Calculated properties

Crystal & Space group & System & Theory & Result \\
\hline
MoSSe & - & ultrathin sheet & PBEsol & calculated band-gap energy 1.62 eV \\
In2CO & No. 166 & - & MACE-MPA-0 (machine-learned potential) & lowest zone-center optical phonon frequency (negative if imaginary) -146.4 cm⁻¹ \\